Computed values

Task: estimate the transition-state theory on r²SCAN+rVV10 (no better than guessing on published processes) result for the initial uptake of tricarbonyl(trimethylenemethane)ruthenium after the inhibitor 1,2,4-triazole (100 Pa; a layer with a one-molecule gap in each cell wherever it stays) on TiN(100) (bare) versus OH-terminated a-SiO2 at 4.1 per nm² (10 Pa precursor partial pressure) (remark: this method missed its lab check on sticking probabilities; first steps on ideal surfaces, not a film's selectivity; one patch of a glass that a learned potential made; the limits are for a further step that takes 1 s or no time; the reference surface relaxed to a lower form; the slab has a lower form; this approach missed its lab check on selectivity; uptake on TiN(100) may be too low).
Answer: lower limit of log10 of the uptake rate on TiN(100) over that on SiO2 at 250 °C -6.7, lower limit of log10 of the uptake rate on TiN(100) over that on SiO2 at 350 °C -5.7, upper limit of log10 of the uptake rate on TiN(100) over that on SiO2 at 250 °C -5.2 and upper limit of log10 of the uptake rate on TiN(100) over that on SiO2 at 350 °C -2.4